The S<sub>N</sub>–V<sub>Ga</sub> complex in hexagonal GaN (M<sub>tot</sub> = 2 μ_B at q = 0, M<sub>tot</sub> = 1 μ_B at q = -1) was studied in HSE (remark: such barriers missed their lab check, and real ones can be far lower), where its Marcus capture barrier (electron capture at charge 0) equals 0.50 eV and its Marcus capture barrier (hole capture at charge -1) equals 0.34 eV.

Within r²SCAN, a Zn atom (bonded to 5 O; to 4 O without the defect; 3.48 Å from the defect) at an O vacancy (charge 0; the missing O was bonded to 2 Ga and 1 Zn; nearest metals Zn at 1.5 Å, Ga at 1.6 Å, Ga at 2.5 Å, Zn at 3.0 Å and Ga at 3.3 Å) in a-GaZnO (Ga:Zn = 1:1) (remark: not checked against measurements; a learned potential made the glass; with the core hole its sign may differ) is found to have an initial-state Zn 1s binding-energy shift (relative to its element's mean in the defect-free film) of 0.23 eV and an initial-state Zn 1s binding-energy shift (relative to the same atom without the defect) of 0.53 eV.

Within rev-vdW-DF2, the band of the antisymmetric Mo-Cl stretch of Cl bonded to Mo (one mode per cell) at the reacting site after the step O-MoCl4* + AlMe3 → O-MoMeCl3* + AlMe2Cl (earlier: MoCl5 binds at O-H and loses Cl as HCl) on α-cristobalite SiO2(101) with 4.9 single silanols per nm² (1.6 nm² cell) (remark: not checked against measurements; the product may have lower forms; less sure, as it couples to atoms that were held) is found to have an infrared intensity (per cell, field normal to the surface) of 2.7 km/mol.

the ligand dissociation step on Ru(0001) (BH<sub>2</sub>OC(CF<sub>3</sub>)(CHC(CF<sub>3</sub>)(O))* → hfac* + BH<sub>2</sub>*) (hfac: hexafluoroacetylacetonate) was studied in harmonic transition-state theory on r2SCAN+rVV10//rev-vdW-DF2 (remark: the same calculation in rev-vdW-DF2 missed its lab check on barriers; a lower, chelated state may have been missed), where its log10 of the forward rate constant in s⁻¹ (200 °C) equals 5.4, its log10 of the forward rate constant in s⁻¹ (300 °C) equals 6.7 and its log10 of the forward rate constant in s⁻¹ (400 °C) equals 7.7.

Cu<sub>Si</sub> in orthorhombic ZrSi<sub>2</sub> [Cmcm] (lowest-energy inequivalent site) was studied in PBEsol on r2SCAN geometries (remark: not checked against measurements), where its solution energy (against bulk Cu and bulk Si) equals 0.29 eV.

F_ad on TiSi(210) (mixed Si/Ti termination) (axes b < c < a, the most weakly bound atom of an adsorbed layer of 5.1 F atoms/nm² (5 per cell), with the others left on the surface, most stable site) was studied in rev-vdW-DF2, where its largest displacement of a host atom (in the cell, from all its F atoms together) equals 0.41 Å and its strain energy of the host lattice (in the cell, from all its F atoms together) equals 2.44 eV.

Within LAK on r2SCAN geometries, GaN (P63mc) with Ca on 2.78% of the Ga sites (1.2×10²¹ cm⁻³) (periodic array of neutral dopants, at the undoped r2SCAN lattice, no spin-orbit coupling) (remark: not checked against measurements; its carriers are neither clearly free nor bound) is found to have a shift of the conduction band edge on doping (aligned at the host's cores) of 0.078 eV, a spectral weight kept by the conduction band edge of 97 %, a share of the conduction band edge on Ca of 0.2 % and a spin splitting of the conduction band edge (minority minus majority) of 0.017 eV.

Within r2SCAN ΔSCF on HSE06 geometries, a Ge atom (bonded to 3 Si at 2.39 to 2.48 Å; 2.0 Å from the defect's centre; 7.8 Å into the Si0.5Ge0.5 from the other interface) at a Si vacancy (charge -2; 7.7 Å into the Si0.5Ge0.5 from the interface) in a stack of pseudomorphic Si0.5Ge0.5 on Si(001) (remark: atoms' shifts narrowly missed their lab check; one small model of the interface; not converged with the cell's size) is found to have a core-level Ge 2p binding-energy shift (relative to the same atom without the defect) of -1.04 eV.

Within RPBE ΔSCF on r2SCAN+rVV10 geometries, a Cl atom (in Cl4W; bonded to W, and to Ti of the surface; one of 4 alike) of reacted WCl5 (split into Cl4W (on Si and Ti) and Cl (on Ti)) on bare C54-phase TiSi<sub>2</sub>(001) (adsorption density 0.64 nm⁻²) (remark: not checked against measurements; the thin slab distorts; the surface is metastable, as it has a lower form; other products may be lower) is found to have a core-level Cl 2p3/2 binding-energy shift (relative to Cl bonded to H in gaseous HCl, after adding the adsorbate-free surface's work function) of -4.82 eV.

thermal ALD of Cu on Cu(111) from Cu(hfac)2, then O2, then H2 (doses: 10 Pa for 2 s then 100 Pa for 10 s then 100 Pa for 10 s, with 5 s purges, hfac: hexafluoroacetylacetonate) was studied in a mean-field microkinetic model on optB88-vdW//rev-vdW-DF2 (worse than guessing on published processes) (remark: this model missed its lab check; the precursor already loosens a ligand as it lands; the model has no sink for the precursor's carbon, so any that stays limits growth; saturation is unsure, as dense layers rebuild the surface; the window has gaps; near this end, the cycles swing, perhaps falsely, and their mean is taken), where its lowest temperature of the ALD window (scanned from 50 to 400 °C) equals 225 °C.

Within LAK with a full core hole on r2SCAN geometries, an O atom (of a hydroxyl; neighbours In at 2.13 Å (which has 5 O), In at 2.14 Å (6 O); H at 0.965 Å; 0.96 Å from the defect) at interstitial H (charge +1; as a hydroxyl; nearest metals In at 2.6 Å, In at 2.7 Å, Zn at 3.0 Å, Zn at 3.6 Å and Zn at 3.8 Å) in a-InGaZnO<sub>4</sub> at a low density of 4.75 g/cm³ (remark: such values missed their lab check; a learned potential made the glass) is found to have a shift of the onset of the O K-edge absorption (relative to the same atom without the defect) of 1.59 eV and a shift of the centroid of the O K-edge absorption (relative to the same atom without the defect) of 0.79 eV.

Na<sub>Zn</sub> in orthorhombic ordered Mg<sub>0.5</sub>Zn<sub>0.5</sub>O [Pmc2<sub>1</sub>] (ordered alloy) was studied in DD-RSH-CAM (remark: a further charge may be stable; this method missed its lab check), where its highest stable charge equals 1 e and its lowest stable charge equals -1 e.

Within DD-PBE0 on HSE06 geometries, the Ba<sub>Hf</sub>–Ta<sub>Hf</sub> complex in monoclinic HfO<sub>2</sub> [P2<sub>1</sub>/c] (charge -2, spin 1/2, about C1 symmetry, nucleus: Hf with 7 O at 2.04 to 2.23 Å, 3.38 Å from the atom with the most spin) (remark: hardly checked against measurements for such a metal; the isotropic part lacks core polarization) is found to have an isotropic ¹⁷⁷Hf hyperfine coupling a of 20.7 MHz and an axial ¹⁷⁷Hf hyperfine coupling b (A∥ = a + 2b) of -0.37 MHz.

Within r2SCAN with HSE06 band edges, Mo<sub>Ba</sub> in rhombohedral TiBaO<sub>3</sub> [R3m] (remark: less sure for a partly filled d or f shell; a charge may not be stable; the host's gap is unsure) is found to have a transition level above valence band (+4/+3) of 2.06 eV, a transition level below conduction band (+4/+3) of 1.90 eV, a transition level above valence band (+3/+2) of 2.21 eV and a transition level below conduction band (+3/+2) of 1.75 eV.

A surface Ni atom (bonded to 5 Si, and to Ta of the adsorbate; level with the adsorbate-free surface's top heavy atom) beside reacted Ta(NMe2)5 (split into C8H24N4Ta (on Ni and Si) and C2H6N (on Ni and Si)) on bare NiSi(010), in the setting Pnma, whose b is the shortest axis (coverage 0.44 per nm²) was studied in r2SCAN on r2SCAN+rVV10 geometries (remark: the thin slab distorts; the surface is metastable, as it has a lower form; other products may be lower), where its Bader charge of Ni (ground state) equals -0.46 e and its Bader charge of Ni (with the core hole, counting its charge) equals -0.10 e.

Au on Sc's site in ScAl7N8 [Cm] (an ordered alloy) was studied in DD-RSH-CAM, where its distance from the Au atom to its nearest neighbour, N (charge -1) equals 2.12 Å, its displacement of the Au atom from the lattice site (charge -1) equals 0.26 Å, its distance from the Au atom to its nearest neighbour, N (charge -2) equals 2.16 Å and its displacement of the Au atom from the lattice site (charge -2) equals 0.32 Å.